crystal; symmetry; functional; remark; density of states within about 0.2 eV of the Fermi level [states/eV per atom]
Pd5Au; No. 123; r2SCAN+rVV10; doubtful; 1.614